Formula & Space group & System & Method & Remark & Result \\
\hline
C2H8Cl2N4S2Zn & No. 2 & - & HSE06+D3 & - & calculated Eg (direct) 5.154 eV \\
HfZr2N & No. 36 & - & r²SCAN & - & calculated band gap Eg 0.0 eV \\
TlGaSTe & No. 156 & - & r2SCAN+D4 & - & average DOS within approximately ±0.2 eV of the Fermi level 0.084 states/eV per atom \\
NbCo4Al3 & No. 139 & biaxial ε∥ = +2%, (001) plane & SCAN+rVV10 & - & average DOS within approximately ±0.2 eV of the Fermi level 0.347 states/eV per atom; DOS spin polarization near EF 33.08 %; largest single-site spin moment (m_max) 0.799 Bohr magnetons \\
In4As3Sb & No. 115 & - & GGA-PBEsol & - & Hill shear modulus 24.35 GPa; Young's modulus (Voigt–Reuss–Hill average) 63.35 GPa; single-crystal elastic constant C11 90.22 GPa; single-crystal elastic constant C12 27.15 GPa; single-crystal elastic constant C13 42.32 GPa; single-crystal elastic constant C33 73.95 GPa \\
PtNi3Ge2Si2 & No. 6 & - & MACE-MPA-0 (machine-learned potential) & - & compression modulus 147 GPa \\
AgAlSe2 & No. 8 & - & mBEEF & doubtful: it includes the strain energy of another functional's geometry & ΔE relative to the I-42d configuration 184.8 meV per atom \\
HfFe5 & No. 216 & biaxial ε∥ = +1%, (001) plane & HSE & - & magnetic moment 2.0 μ_B/atom \\
ScBiS3 & No. 11 & - & PET-OMat-S (machine-learned potential) & - & V/N 26 Å³ per atom \\
Ti4MoCu3 & No. 123 & ε_[100] = -1.6%, uniaxial & r²SCAN & - & V/N 15 Å³ per atom \\
FeNiCu2 & No. 119 & - & GGA-PBEsol & - & average DOS within approximately ±0.2 eV of the Fermi level 0.845 states/eV per atom; ⟨vF⟩ 2.733 10⁵ m/s; DOS spin polarization near EF -63.24 %; largest single-site spin moment (m_max) 2.716 Bohr magnetons; spin-orbit-induced magnetic anisotropy energy (positive for an easy axis) -0.050 meV per atom; MAE per unit volume (positive for easy-axis anisotropy) -0.724 MJ/m³ \\
Ag9Cu & C2/m & at 4 GPa & GGA-PBEsol & - & average DOS within approximately ±0.2 eV of the Fermi level 0.245 states/eV per atom \\
C2H7N3O2 & No. 2 & pressure: 3 GPa & rVV10 & doubtful: two programs disagree under rVV10 & hole effective mass (harmonic mean over directions) 2.886 m0 \\
YNbGe & No. 139 & - & PET-OMat-S (machine-learned potential) & - & formation energy from the elements -0.7 eV atom⁻¹ \\
Ga5Sn2 & No. 12 & - & GGA-PBEsol & - & V/N 21 Å³ per atom \\
NbMo3Se7Te & No. 156 & - & rev-vdW-DF2 & - & mass density 6.865 g cm⁻³; nearest-neighbor distance averaged over all atoms 2.574 angstrom; lattice constant a 3.370 angstrom; c-axis lattice parameter 26.09 angstrom; average distance from the Nb site to its 6 nearest neighbors 2.591 angstrom \\